First-principles data

Calculations on Ca on Si's site in 4H-SiC (P63mc) (on the quasi-cubic site of Si, net spin 1 μB at charge -1 and 0 μB at charge -2) with r²SCAN (remark: such values missed their lab check) yield a relaxation energy (charge -1, from the geometry of charge -2) of 0.26 eV, a Huang Rhys factor (charge -1, from the geometry of charge -2) of 4.8, an effective phonon energy (charge -1, along the -1/-2 configuration coordinate) of 41 meV, a relaxation energy (charge -2, from the geometry of charge -1) of 0.38 eV, a Huang Rhys factor (charge -2, from the geometry of charge -1) of 7.0 and an effective phonon energy (charge -2, along the -1/-2 configuration coordinate) of 47 meV. With rev-vdW-DF2, we obtain for Zn(C<sub>2</sub>H<sub>5</sub>)<sub>2</sub>* → Zn(C<sub>2</sub>H<sub>5</sub>)* + C<sub>2</sub>H<sub>5</sub>* on Ru(0001) (remark: this method missed its lab check; it probably has a faster way to split; no saddle was found on the path; a reactant or product has no intact minimum) an energy of the proposed path's top relative to the gas-phase reactant of -1.21 eV. With B3LYP-D4/C-PCM, we obtain for the first transition state in the aqueous cleavage of the Si-N bond of Si(NHSiH3)2F-NHSiH3 (a cluster model of silicon nitride) by water (3 further explicit waters, in pure water, associative path; at this point: Si-O forms) a Si-N distance (bond to the leaving group) of 1.708 Å, a magnitude of the imaginary frequency of 38 cm-1, a Si-O distance (forming bond) of 2.677 Å and an angle between the forming bond and the bond to the leaving group of 81 degrees. With r²SCAN, we obtain for Cu (Fm-3m, no. 225) (under uniaxial tension along [221], all other stress components relaxed) a lowest phonon frequency (over a small supercell's wavevectors without the translations, negative if imaginary, at 6.2% tensile strain) of 1.56 THz. Calculations on gaseous C3F6 (name: hexafluoropropene) with ωB97M-V//ωB97X-D3(BJ) yield a C 2p share of the orbital emptied by vertical ionization of 59 %, a F 2p share of the orbital emptied by vertical ionization of 34 %, a share of the orbital emptied by vertical ionization that lies outside the free atoms' occupied shells of 7 % and a root-mean-square radius of the orbital emptied by vertical ionization of 1.4 Å. Calculations on hexafluorobutadiene adsorbed on fluorinated wurtzite ZnO(10-10), with 11.9 F per nm² (not dissociated, surface concentration 0.75E14 cm-2) with r2SCAN+rVV10 (remark: the surface is metastable, as it has a lower form; a bond of the surface opens) yield a shortest bond from adsorbate C to surface Zn of 2.07 Å, a shortest bond from adsorbate C to surface O of 1.36 Å, a largest change in C-C bond length on adsorption of 0.187 Å and a largest change in C-F bond length on adsorption of 0.162 Å. With r²SCAN, we obtain for interstitial H atom in the vicinity of the a-ZrO<sub>2</sub>/a-SiO<sub>2</sub> interface (within amorphous SiO<sub>2</sub>, 1.3 Å off interface 1, attached to 1 O in charge state q = +1, to 1 Si in charge state q = -1) (remark: one site in one model; one charge is only metastable; the H stays a proton, with its electrons on the stack's own atoms; the same calculation in HSE06 missed its lab check) a transition level above valence band of amorphous ZrO2 (+1/0) of 4.46 eV. Calculations on the gas-phase reaction PH2(NEt2) → PH2 + NEt2 with ωB97M-V//PBE0-D3(BJ) (remark: not checked against measurements) yield a bond dissociation enthalpy at 298 K of 274.1 kJ/mol, a Gibbs energy of reaction at 298 K and 1 bar of 223 kJ/mol, a Gibbs energy of reaction at 500 K and 1 bar of 188 kJ/mol and a Gibbs energy of reaction at 700 K and 1 bar of 153 kJ/mol. With scalar-relativistic LDA, we obtain for an isolated pair of neutral Rb and Tc atoms (lowest electronic state found, relative to the separate atoms) (remark: not checked against measurements) an interaction energy (1.4 Å apart) of 32.25 eV, an interaction energy (1.5 Å apart) of 20.48 eV, an interaction energy (1.6 Å apart) of 12.54 eV, an interaction energy (1.8 Å apart) of 4.055 eV, an interaction energy (2 Å apart) of 0.839 eV and an interaction energy (2.2 Å apart) of -0.098 eV. With DD-PBE0 on HSE06 geometries, we obtain for substitutional Li on the Ga site (LiGa) in α-GaN (charge -1, spin 1/2, about C3v symmetry, nucleus: Ga with 4 N at 1.93 to 1.96 Å, 1.94 Å from the atom with the most spin, mean of 3 alike) a quadrupole coupling eQVzz/h of ⁶⁹Ga of 15.3 MHz and a net spin on the atom (in its Voronoi cell) of -0.005 electrons. With ωB97M-V//ωB97X-D3(BJ), we obtain for the vapor-phase ligand metathesis of NbF<sub>5</sub> with AlH<sub>3</sub> giving NbHF<sub>4</sub> and AlH<sub>2</sub>F (remark: not checked against measurements) a reaction enthalpy at 298 K of -29.1 kJ/mol, a Gibbs energy of reaction at 100 °C and 1 bar of -37.9 kJ/mol, a Gibbs energy of reaction at 200 °C and 1 bar of -40.4 kJ/mol, a Gibbs energy of reaction at 300 °C and 1 bar of -42.9 kJ/mol and a Gibbs energy of reaction at 400 °C and 1 bar of -45.3 kJ/mol. With optB88-vdW//r2SCAN+rVV10, we obtain for (cyclopentadienyl)tris(dimethylamido)hafnium adsorbed on a full inhibitor layer of methanesulfonic acid (bound by MeSO3H + OH* → CH3SO3* + H2O; 3.4 per nm²) on amorphous SiO2 with 4.1 OH per nm² (1.45 nm² cell) (remark: not checked against measurements; one patch of a glass that a learned potential made; the slab has a lower form) a molecular adsorption energy (negative if bound) of -0.99 eV. With harmonic transition-state theory on r2SCAN+rVV10//rev-vdW-DF2, we obtain for bond scission in adsorbed CCH<sub>2</sub>CH<sub>2</sub>C to give 2 CH<sub>2</sub>C* on Ir(111) (remark: the same calculation in rev-vdW-DF2 missed its lab check on barriers) a log10 of the forward rate constant in s⁻¹ (200 °C) of -2.4, a log10 of the forward rate constant in s⁻¹ (300 °C) of 0.6, a log10 of the forward rate constant in s⁻¹ (400 °C) of 2.6 and a log10 of the backward rate constant in s⁻¹ (300 °C, per site at unit coverages) of -0.9. Calculations on TaCp adsorbed on N-terminated ε-TaN(10-11) with rev-vdW-DF2 yield a net Bader charge on the adsorbate of 0.73 e, a work function change on adsorption (one adsorbate per 1.12 nm²) of -0.49 eV and a highest harmonic wavenumber of the adsorbate of 3156 cm-1. Calculations on the gas-phase dissociative electron attachment e⁻ + SiMe3(NEt2) → SiMe3 + NEt2⁻ with PBE0-D3(BJ)//ωB97X-D3(BJ) (remark: not checked against measurements) yield a thermochemical threshold energy at 0 K of 3.22 eV. With harmonic transition-state theory on r2SCAN+rVV10//rev-vdW-DF2, we obtain for CHF<sub>3</sub>* → CF<sub>3</sub>* + H* on Rh(111) (remark: the same calculation in rev-vdW-DF2 missed its lab check on barriers; the slab's lower magnetic state isn't used) a log10 of the forward rate constant in s⁻¹ (200 °C) of 4.7, a log10 of the forward rate constant in s⁻¹ (300 °C) of 6.0, a log10 of the forward rate constant in s⁻¹ (400 °C) of 6.9, a log10 of the backward rate constant in s⁻¹ (300 °C, per site at unit coverages) of 1.8 and a log10 of the reaction probability per collision from the gas (300 °C) of -6.6.